According to DFT (r2SCAN), AuBa6Ir2 (No. 162) has a bulk elastic modulus of 21 GPa.